Task: estimate the CHGNet 0.3.0 (machine-learned potential) result for Sb (P4/mmm).
Answer: highest Γ-point phonon frequency of the simulation cell 66.43 cm⁻¹

Q: What does GGA-PBEsol give for CdZn$_{3}$S$_{4}$ (P6$_{3}$mc, no. 186)?
A: The highest Γ-point phonon frequency of the simulation cell is 331.2 cm⁻¹ and the energy of mixing ΔE$_{mix}$ (reference states: CdS and ZnS, both in space group P63mc) is 9.485 meV atom⁻¹.

Q: What does HSE give for Sr$_{3}$OS$_{2}$ (P$\bar{3}$m1, no. 164)?
A: The highest Γ-point phonon frequency of the simulation cell is 339.6 cm⁻¹.

Task: estimate the HSE12s result for hexagonal lanthanum oxide (P$\bar{3}$m1, no. 164).
Answer: highest Γ-point phonon frequency of the simulation cell 560.3 cm⁻¹

Q: What does MACE-MPA-0 (machine-learned potential) give for Cu$_{2}$KRbO$_{2}$ (Amm2, no. 38)?
A: The highest Γ-point phonon frequency of the simulation cell is 593.8 cm⁻¹ and the energy of mixing ΔE$_{mix}$ (reference states: KCuO and RbCuO, both in space group Cmcm) is 5.356 meV atom⁻¹.

Task: estimate the rVV10 result for P$_{2}$S$_{3}$ (diphosphorus trisulfide) (P$\bar{1}$, no. 2) (constrained to the As$_{2}$S$_{3}$ lattice).
Answer: highest Γ-point phonon frequency of the simulation cell 451.7 cm⁻¹

Q: What does GGA-PBEsol give for zinc blende cadmium sulfide (F$\bar{4}$3m, no. 216)?
A: The highest Γ-point phonon frequency of the simulation cell is 284.9 cm⁻¹.

Q: What does PET-OMat-S (machine-learned potential) give for KRb3Sr4As4 (I4mm)?
A: The highest Γ-point phonon frequency of the simulation cell is 161.7 cm⁻¹.

Task: estimate the SevenNet-0 (machine-learned potential) result for YGe (P2$_{1}$/m, no. 11).
Answer: highest Γ-point phonon frequency of the simulation cell 162.2 cm⁻¹

Q: What does vdW-DF3-opt2 give for ZnSe (zinc selenide) (P4$_{2}$/mnm, no. 136)?
A: The highest Γ-point phonon frequency of the simulation cell is 227.4 cm⁻¹.

Q: What does HSE give for AlNbO$_{4}$ (aluminum niobate) (I$\bar{4}$m2, no. 119)?
A: The highest Γ-point phonon frequency of the simulation cell is 947.6 cm⁻¹.

Task: estimate the MACE-MPA-0 (machine-learned potential) result for PtMn (P4/mmm) (-0.8% uniaxial strain along [001]).
Answer: highest Γ-point phonon frequency of the simulation cell 227.0 cm⁻¹, energy relative to the unstrained structure 0.323 meV atom⁻¹ and uniaxial tensile stress (negative in compression) -0.821 GPa

Task: estimate the SOGGA result for YSc2In3Se6 (C2/m).
Answer: highest Γ-point phonon frequency of the simulation cell 256.3 cm⁻¹ and energy of mixing ΔE$_{mix}$ (reference states: ScInSe$_{2}$ and YInSe$_{2}$, both in space group R$\bar{3}$m) 4.484 meV atom⁻¹

Task: estimate the GGA-PBEsol result for half-Heusler MgCuSb (F$\bar{4}$3m, no. 216).
Answer: highest Γ-point phonon frequency of the simulation cell 235.8 cm⁻¹

Task: estimate the GGA-PBEsol result for CuYO$_{2}$ (C2/m, no. 12).
Answer: highest Γ-point phonon frequency of the simulation cell 675.4 cm⁻¹

Q: What does GGA-PBEsol give for Al$_{8}$PtNi$_{3}$ (Pm$\bar{3}$m, no. 221) (remark: doubtful)?
A: The highest Γ-point phonon frequency of the simulation cell is 371.8 cm⁻¹.

Q: What does HSE06+D3(BJ) give for Mg$_{6}$TeS$_{5}$ (Cm, no. 8)?
A: The highest Γ-point phonon frequency of the simulation cell is 416.2 cm⁻¹.

Task: estimate the HSE result for AlIn$_{3}$Sb$_{3}$As (Pmm2, no. 25).
Answer: highest Γ-point phonon frequency of the simulation cell 317.9 cm⁻¹ and energy of mixing ΔE$_{mix}$ (reference states: In$_{3}$AlAs$_{4}$ and In$_{3}$AlSb$_{4}$, both in space group Pmm2) 17.47 meV atom⁻¹

Task: estimate the MACE-MPA-0 (machine-learned potential) result for AlPdO$_{2}$ (R$\bar{3}$m, no. 166).
Answer: highest Γ-point phonon frequency of the simulation cell 568.6 cm⁻¹

Task: estimate the PET-OMAD-S (machine-learned potential) result for BaCa3Ag2 (P4mm).
Answer: highest Γ-point phonon frequency of the simulation cell 175.0 cm⁻¹

Task: estimate the r²SCAN result for SrLi$_{2}$O$_{2}$ (P$\bar{3}$m1, no. 164).
Answer: highest Γ-point phonon frequency of the simulation cell 586.1 cm⁻¹

Q: What does HSE give for Al$_{4}$CdZnO$_{8}$ (C2/m, no. 12)?
A: The highest Γ-point phonon frequency of the simulation cell is 750.3 cm⁻¹.

Task: estimate the r²SCAN result for CoFeSc$_{3}$Mg (I4/mmm, no. 139) (remark: doubtful: the cells may be in different spin or electronic states, so their differences needn't come from the stated change).
Answer: highest Γ-point phonon frequency of the simulation cell 322.6 cm⁻¹ and energy of mixing ΔE$_{mix}$ (reference states: MgSc$_{3}$Co$_{2}$ and MgSc$_{3}$Fe$_{2}$, both in space group P4/mmm) 18.73 meV atom⁻¹

Q: What does PET-OMat-S (machine-learned potential) give for Cu$_{2}$Ni (Cmcm, no. 63)?
A: The highest Γ-point phonon frequency of the simulation cell is 268.8 cm⁻¹.